Crystal  Space group  Case  Method  Remark  Result
Nb$_2$Sc$_5$O$_{12}$  C2/m  -  HSE06 hybrid DFT  -  volume 11.5 Å³/atom
GaAl3N4  C2/m  -1.5% biaxial strain in the (001) plane  DFT (PBEsol)  -  volume 8.4 Å³/atom
NiPdZrSi$_2$  I$\bar{4}$m2  -  HSE06 hybrid DFT  -  N(E) within ~0.2 eV of E$_F$ 0.390 states/eV per atom; polycrystalline shear modulus in the Voigt-Reuss-Hill approximation 73.32 GPa; Hill Young's modulus E$_H$ 193.4 GPa; elastic stiffness c11 239.7 GPa; elastic stiffness c12 124.2 GPa; elastic stiffness c13 149.9 GPa
NiCd$_5$O$_6$  C2/m  -  r2SCAN+rVV10  -  E$_{form}$ -1.25 eV/atom
Cd$_5$MgTe$_6$  Pm  -  HSE06 hybrid DFT  -  crystallographic density D$_x$ 5.332 g/cm³; average nearest-neighbour interatomic distance 2.827 Å; a 8.013 Å; cell length b 4.630 Å; c 11.66 Å; β angle of the conventional unit cell 103.2 °
CuPdO$_2$  R$\bar{3}$m  -  DFT-LDA  without LO-TO splitting  top zone-centre optical mode 639 cm-1
Au$_3$AsSe$_4$  P$\bar{4}$3m  -  HSE06 hybrid DFT  -  E$_{form}$ 0.22 eV/atom
Ta2Ti2Ru  I4/mmm  -  PBEsol+DMFT  -  largest persistent d-electron local moment in the paramagnet 0.241 μB; highest instantaneous on-site magnetic moment of the d electrons 1.656 μB; effective mass enhancement 1.166